Computed values

r2SCAN+rVV10 predicts that a shorted metal/ferroelectric/metal capacitor with P4mm BaTiO₃ (001) on SrO-ended SrRuO₃(001) (bottom) and under SrO-ended SrMoO₃(001) (top) (17 cation planes thick, ending in TiO2, cubic perovskite SrRuO3 and cubic perovskite SrMoO3 strained to fit the film, abrupt single-domain model, polarized away from the top interface, at the interface that the polarization points away from) (remark: not checked against measurements) has a density of atomic contacts across the interface between film-side Ti and electrode-side O of 6.4 per nm², a shortest distance from a film titanium atom to an electrode oxygen atom of 2.04 angstrom, an average Ti(film)–O(electrode) contact distance of 2.04 angstrom, a density of atomic contacts across the interface between film-side O and electrode-side Sr of 25.4 per nm², a shortest distance from a film oxygen atom to an electrode strontium atom of 2.64 angstrom and an average O(film)–Sr(electrode) contact distance of 2.64 angstrom.